Calculated properties

Cl on As's site in free-standing monolayer arsenene (buckled honeycomb) / rev-vdW-DF2 (remark: depends on the cell's size; the same atoms are lower as another defect; such values missed their lab check) / transition level ε(+1/0) measured from the VBM -0.32 eV / transition level ε(+1/0) measured down from the CBM 1.89 eV / ε(+1/0) − E_vac -5.82 eV
Co(CH3C(O)CHC(CH2)O) adsorbed on Al/Co-terminated CoAl(110) / rev-vdW-DF2 / shortest Co-Co bond length at the adsorbate/surface interface 2.25 Å / shortest Co–Al bond length between adsorbate and surface 2.49 Å / shortest C–Co bond length between adsorbate and surface 2.11 Å / shortest C–Al bond length between adsorbate and surface 2.40 Å / shortest H–Co bond length between adsorbate and surface 1.76 Å / shortest O–Al bond length between adsorbate and surface 1.84 Å
gas-phase reaction TiF → Ti + F / a collision-limit estimate on ωB97M(2)//PBE0-D3(BJ) (remark: not checked against measurements; a ground state's spin is unsure) / maximum possible log10 k∞ at 200 °C, k∞ in s⁻¹ -46.2 / maximum possible log10 k∞ at 300 °C, k∞ in s⁻¹ -35.4 / maximum possible log10 k∞ at 400 °C, k∞ in s⁻¹ -27.9
the gas-phase dissociation SiHCl → SiH + Cl / ωB97M-V//ωB97X-D3(BJ) (remark: not checked against measurements) / bond dissociation energy at 0 K 4.51 eV